When a Sr(0001)/SrO(100) stack is calculated with r2SCAN+rVV10, the closest atomic contact across the interface is 2.59 angstrom and the interface dipole potential step ΔV is 2.27 eV.
When an YGe3(010)/LiF(100) stack is calculated with r2SCAN+rVV10 (remark: this method failed a lab check: work of separation), the ideal work of separation (W_sep) is 0.503 J/m2.
When a KMgF3(110)/LaGaO3(001) stack, lattice match 2 is calculated with r2SCAN+rVV10, the ideal work of separation (W_sep) is 2.15 J/m2, the closest atomic contact across the interface is 2.00 angstrom and the interface dipole potential step ΔV is -0.0861 eV.
We ran r2SCAN+rVV10 with HSE06 band edges on CuAl(11-2) on a CaO(100) substrate (remark: this method failed a lab check: a barrier's change between two metals on one substrate) and found that its n-type Schottky barrier height is 2.02 eV and its p-type Schottky barrier height is 3.29 eV.
When InSbO4 in I41md is calculated with HSE06, the Nv*K* (electrons, HSE06) is 1, the minimum eigenvalue of the electron effective mass tensor at the HSE06 level is 0.23 m_0, the effective mass m* of electrons along the axis of largest mass from the HSE06 hybrid functional is 0.27 m_0, the assured electron complexity factor (HSE06) is 1, the assured m*_DOS,e (HSE06) is 0.25 m_0 and the smallest HSE06 direct gap between the first and second conduction bands near the band edge (up to 5 eV) is 4.33 eV.
When FeAl3Si2(001) on a LaCuOS(001) substrate, lattice match 2 is calculated with r2SCAN+rVV10 with HSE06 band edges (remark: this method failed a lab check: a barrier's change between two metals on one substrate), the n-type Schottky barrier height is 1.46 eV and the p-type Schottky barrier height is 1.40 eV.
We ran r2SCAN+rVV10 with HSE06 band edges on Cmcm NaAlF4(010) on R-3 MgTiO3(01-12), fit 2 and found that its VBO (film − the substrate) is -2.93 eV and its CBO (film − the substrate) is 1.10 eV.
When a MgF2(110)/trigonal Pr2O3(0001) heterostructure is calculated with r2SCAN+rVV10 with HSE06 band edges (remark: 4f levels left out), the VBO (film − the substrate) is -4.00 eV and the CBO (film − the substrate) is 0.431 eV.
We ran r2SCAN+rVV10 on monoclinic Ga5Tl3O12 in Cm and found that its bulk modulus K is 141 GPa.
We ran r2SCAN+rVV10 on an Ir(111)/Sc5Ge3(0001) stack and found that its ideal work of separation (W_sep) is 3.80 J/m2, its closest atomic contact across the interface is 2.30 angstrom and its contact potential difference Φ(film) − Φ(substrate) is 3.21 eV.
We ran r2SCAN+rVV10 with HSE06 band edges on an AlNbO4(001)/hexagonal CdS(10-10) heterostructure and found that its VBO (film − the substrate) is -2.35 eV and its CBO (film − the substrate) is 0.570 eV.
We ran r2SCAN on tetragonal Fe3Mn4B4 in P-4m2 and found that its E_f is -0.3 eV per atom.
When P41212 SiO2(001) on R-3c AlF3(01-12) is calculated with r2SCAN+rVV10, the closest atomic contact across the interface is 1.67 angstrom and the interface dipole potential step ΔV is -0.721 eV.
When Fm-3m Al(111) on P-421m BaSe3(100) is calculated with r2SCAN+rVV10 (remark: this method failed a lab check: work of separation), the ideal work of separation (W_sep) is 1.45 J/m2.
We ran r2SCAN+rVV10 with HSE06 band edges on a bilayer with PtTeSe on top of HfSe2 (remark: this method failed a lab check: barrier for holes) and found that its VBO (bottom layer − the top layer) is -0.222 eV.
When the InAs0.5625P0.4375/In0.4375Al0.5625As0.75P0.25 interface, pseudomorphic on InP(001) is calculated with HSE06 + spin-orbit coupling, the CBO (second layer − the first layer) is 0.672 eV, the VBO (first layer − the second layer) is 0.231 eV, the calculated energy gap of the first layer is 0.767 eV and the calculated energy gap of the second layer is 1.67 eV.